r2SCAN+U gives Bi2FeO6 (space group P321) a bulk modulus B0 of 144 GPa.